Computed values

We ran HSE06 on tetragonal GeSi$_5$N$_8$ [I$\bar{4}$] and found that its calculated minimum direct energy gap is 5.448 eV.